DFT results

## hexagonal YGa3 in P63/mmc
rVV10 results
remark: doubtful
DOS near EF (about ±0.2 eV): 0.252 states/eV per atom

## monoclinic ScInS2Se in P2/m, same cell size and shape as ScGaS2Se
PBEsol results
DOS near EF (about ±0.2 eV): 0.113 states/eV per atom

## monoclinic Pt2AuAg in C2/m
PBEsol results
DOS near EF (about ±0.2 eV): 0.490 states/eV per atom

## hexagonal LaZn2 in P6/mmm, shear strain of +1.5% between the [1-100] and [0001] directions
WC results
DOS near EF (about ±0.2 eV): 0.825 states/eV per atom
Fermi velocity averaged over the Fermi surface: 4.029 10⁵ m/s

## tetragonal K2CdHgBr6 in P4/mmm, under 4.5 GPa pressure
PBE results
DOS near EF (about ±0.2 eV): 0.044 states/eV per atom

## orthorhombic Cu5ZnP2BiAs in Amm2
PBE results
DOS near EF (about ±0.2 eV): 0.452 states/eV per atom

## orthorhombic CaZn4Cu in Cmmm
PBE+D3(BJ) results
DOS near EF (about ±0.2 eV): 0.417 states/eV per atom

## AuNiSb2 in P-3m1
LDA results
DOS near EF (about ±0.2 eV): 0.442 states/eV per atom
Fermi velocity averaged over the Fermi surface: 6.703 10⁵ m/s

## monoclinic Ta5SbAs3 in Cm
PBEsol results
DOS near EF (about ±0.2 eV): 0.330 states/eV per atom

## monoclinic Co3Ni in P2/m, uniaxial strain ∥ [001]: +0.5%
PBEsol results
DOS near EF (about ±0.2 eV): 0.851 states/eV per atom
spin polarisation in the vicinity of the Fermi level: -64.15 %
highest spin magnetic moment among all atomic sites: 1.650 μB
E_strain: 0.314 meV atom⁻¹
uniaxial tensile stress (negative in compression): 1.980 GPa

## monoclinic FeCo4 in C2/m
WC results
DOS near EF (about ±0.2 eV): 1.015 states/eV per atom
spin polarisation in the vicinity of the Fermi level: -60.37 %
highest spin magnetic moment among all atomic sites: 2.467 μB

## WTiSe3Te, freestanding sheet, biaxially strained in plane by -0.75%
PBEsol results
DOS near EF (about ±0.2 eV): 0.565 states/eV per atom

## trigonal HfTaSnS6 in P3m1, under 4 GPa pressure
PBE+SOC results
DOS near EF (about ±0.2 eV): 0.247 states/eV per atom

## monoclinic ordered Hf0.5Ti0.5Si in P21/m, +1.6% equibiaxial strain in (001)
PBE results
DOS near EF (about ±0.2 eV): 0.275 states/eV per atom

## monoclinic TiIr2PtSi4 in Pm, uniaxial strain ∥ [010]: -1%
PBEsol results
DOS near EF (about ±0.2 eV): 0.477 states/eV per atom
E_strain: 0.347 meV atom⁻¹
uniaxial tensile stress (negative in compression): -0.863 GPa

## CaCu5-type LaNi5
PBEsol results
DOS near EF (about ±0.2 eV): 1.006 states/eV per atom
spin polarisation in the vicinity of the Fermi level: -25.12 %
highest spin magnetic moment among all atomic sites: 0.336 μB